DD-RSH-CAM predicts that an In dopant on a P site (In_P) (site 2 of 5) in beryllium diphosphide (C2/c) (1 out of 32) has a computed largest gap near EF of 0.742 eV and a computed HOMO-LUMO energy gap ΔEHL of 0.742 eV. r²SCAN+rVV10 predicts that NaFeSe2O8 (C2/m) has a computed largest gap near EF of 1.524 eV and a computed HOMO-LUMO energy gap ΔEHL of 1.524 eV.